a (100)-oriented LaSnF surface (space group P4/nmm) was studied in r²SCAN, where its WF equals 3.05 eV. Within r²SCAN, a (10-12)-oriented YZrB<sub>4</sub> surface (space group P6/mmm) is found to have a WF of 3.51 eV. The (111) surface of YMoN2 (space group Pnma) was studied in r²SCAN, where its WF equals 3.44 eV. Within PBEsol, a (01-12)-oriented Sc<sub>7</sub>As<sub>4</sub>Te<sub>3</sub> surface (space group R-3m) is found to have a WF of 3.74 eV. Within PBEsol, a (110)-oriented TaNbRe surface (space group I4mm) is found to have a WF of 4.57 eV. a (211)-oriented MgAg<sub>2</sub>Sn surface (space group Fm-3m) was studied in r²SCAN, where its WF equals 4.21 eV. Within r²SCAN+rVV10, the (100) surface of Rb3Cu5Se5 (space group C2221) is found to have a WF of 3.71 eV. Within r²SCAN, a (110)-oriented Re<sub>2</sub>OsAl<sub>2</sub> surface (space group I4/mmm) is found to have a WF of 4.97 eV. a (130)-oriented YSc<sub>2</sub>P<sub>2</sub>S surface (space group Immm) was studied in PBEsol, where its WF equals 3.39 eV. Within r²SCAN, a (015)-oriented Fe<sub>2</sub>Zn surface (space group Immm) is found to have a WF of 4.42 eV. Within r²SCAN+rVV10, a (11-20)-oriented Li<sub>5</sub>Au<sub>5</sub>Sb surface (space group P3m1) is found to have a WF of 3.96 eV. The (110) surface of YZnGa2 (space group Cmcm) was studied in r²SCAN, where its WF equals 3.41 eV. a (11-24)-oriented LiZnGa surface (space group P6<sub>3</sub>/mmc) was studied in r²SCAN, where its WF equals 3.84 eV. a (110)-oriented V<sub>2</sub>Mn<sub>5</sub>Co<sub>2</sub>Ga<sub>3</sub> surface (space group Immm) was studied in r²SCAN, where its WF equals 4.07 eV. Within r²SCAN, a (100)-oriented LuYCo<sub>4</sub> surface (space group F-43m) is found to have a WF of 3.33 eV. The (11-23) surface of Ta2NiAl3 (space group R-3m) (no spin) was studied in r²SCAN, where its WF equals 4.38 eV.